MEAM (force field) predicts that tetragonal Co5Pt4 [I4/mmm] has a lowest optical phonon at the zone centre (negative if imaginary) of 103.2 cm⁻¹. PET-OMat-S (machine-learned potential) predicts that tetragonal ordered PdIn0.5Al0.5 [P4/mmm] has a lowest optical phonon at the zone centre (negative if imaginary) of 80.89 cm⁻¹. GGA-PBEsol gives rhombohedral Ag3Cu [R-3m] a lowest optical phonon at the zone centre (negative if imaginary) of 59.70 cm⁻¹. PET-OMat-S+D3(BJ) (machine-learned potential) predicts that orthorhombic ordered In0.6Al0.4P0.4As0.6 [Imm2] has a lowest optical phonon at the zone centre (negative if imaginary) of 44.10 cm⁻¹. PET-OMat-S (machine-learned potential) gives RuNi5 [Pmmn] a lowest optical phonon at the zone centre (negative if imaginary) of 92.20 cm⁻¹. GGA-PBEsol gives orthorhombic Al5NiPdSr [Imm2] a lowest optical phonon at the zone centre (negative if imaginary) of 91.96 cm⁻¹. rev-vdW-DF2 predicts that Ca2SCl2 [R-3m] has a lowest optical phonon at the zone centre (negative if imaginary) of 90.92 cm⁻¹. GGA-PBEsol gives tetragonal BNbV [I4/mmm] a lowest optical phonon at the zone centre (negative if imaginary) of 185.6 cm⁻¹. MACE-MPA-0 (machine-learned potential) gives tetragonal Pb4Se2SnTe3 [I4mm] a lowest optical phonon at the zone centre (negative if imaginary) of -37.75 cm⁻¹. GGA-PBEsol predicts that Cd3Zn2S2Se3 [R3m] has a lowest optical phonon at the zone centre (negative if imaginary) of 25.80 cm⁻¹. GGA-PBEsol gives tetragonal Hf4Rh5Sc [P4/mmm] a lowest optical phonon at the zone centre (negative if imaginary) of 41.74 cm⁻¹. GGA-PBEsol gives monoclinic Al5Ga4Zn [P2/m] a lowest optical phonon at the zone centre (negative if imaginary) of 31.22 cm⁻¹. PET-OMAD-S (machine-learned potential) gives tetragonal AlAu2LaZn [I-4m2] a lowest optical phonon at the zone centre (negative if imaginary) of 58.60 cm⁻¹. GGA-PBEsol predicts that Ba2Pt2In [C2/c] has a lowest optical phonon at the zone centre (negative if imaginary) of 52.08 cm⁻¹. GGA-PBEsol predicts that orthorhombic HfScZr2 [Pnma] has a lowest optical phonon at the zone centre (negative if imaginary) of 52.60 cm⁻¹. SevenNet-0 (machine-learned potential) predicts that MoCoNi2Si5 [Imm2] has a lowest optical phonon at the zone centre (negative if imaginary) of 77.50 cm⁻¹. MACE-MPA-0 (machine-learned potential) predicts that trigonal CGe3Sn2 [P3m1] has a lowest optical phonon at the zone centre (negative if imaginary) of 41.92 cm⁻¹. GGA-PBEsol gives CsSnF2Br [Cm] a lowest optical phonon at the zone centre (negative if imaginary) of 45.97 cm⁻¹. GGA-PBEsol predicts that orthorhombic HgS3Zn2 [Fdd2] has a lowest optical phonon at the zone centre (negative if imaginary) of 33.39 cm⁻¹. GGA-PBEsol predicts that orthorhombic B4MoV2 [Immm] has a lowest optical phonon at the zone centre (negative if imaginary) of 221.2 cm⁻¹. GGA-PBEsol gives tetragonal AgCu2Pt [I4/mmm] a lowest optical phonon at the zone centre (negative if imaginary) of 114.7 cm⁻¹. GGA-PBEsol predicts that monoclinic KNaSe2Zn [C2/c] has a lowest optical phonon at the zone centre (negative if imaginary) of 42.94 cm⁻¹. MACE-MPA-0 (machine-learned potential) gives hexagonal Fe6Ge2P [P-62m] a lowest optical phonon at the zone centre (negative if imaginary) of 58.67 cm⁻¹. SevenNet-0 (machine-learned potential) predicts that orthorhombic BMoTa [Cmcm] has a lowest optical phonon at the zone centre (negative if imaginary) of -129.5 cm⁻¹. PET-MAD-S 1.6 (machine-learned potential) predicts that tetragonal AuCa2Sr [P4mm] has a lowest optical phonon at the zone centre (negative if imaginary) of 67.13 cm⁻¹. GGA-PBEsol gives orthorhombic La2NiS [Cmcm] a lowest optical phonon at the zone centre (negative if imaginary) of 44.30 cm⁻¹. SevenNet-l3i5 (machine-learned potential) predicts that monoclinic Ba6N2P [C2/m] has a lowest optical phonon at the zone centre (negative if imaginary) of 28.51 cm⁻¹. SevenNet-0+D3(BJ) (machine-learned potential) gives BaSbSe2F [P21/c] a lowest optical phonon at the zone centre (negative if imaginary) of 14.17 cm⁻¹. r2SCAN meta-GGA gives tetragonal Au4HfV [P4/mmm] a lowest optical phonon at the zone centre (negative if imaginary) of 63.26 cm⁻¹. GGA-PBEsol gives monoclinic CdO6Sr2Te [C2/m] a lowest optical phonon at the zone centre (negative if imaginary) of 71.97 cm⁻¹. MACE-MPA-0+D3(BJ) (machine-learned potential) predicts that trigonal Br6CdSbTl [P312] has a lowest optical phonon at the zone centre (negative if imaginary) of 11.61 cm⁻¹. GGA-PBEsol predicts that tetragonal AlGeTa4 [I422] has a lowest optical phonon at the zone centre (negative if imaginary) of 94.27 cm⁻¹.